[one-shot HSE06 on r2SCAN+rVV10 orbitals and geometries] antipolar Pbca Hf₀.₅Zr₀.₅O₂ (001) slab in vacuum (6 cation layers), indices in the a, b, c = 10.0, 5.2, 5.1 Å setting, Hf/Zr alternating plane by plane, adsorbate-free (remark: not checked against measurements; it may have no barrier to the lower form; only metastable): surface energy γ (mean of both faces) = 1.75 J m⁻², energy measured from that of the bulk P21/c monoclinic structure = 532.1 meV per cation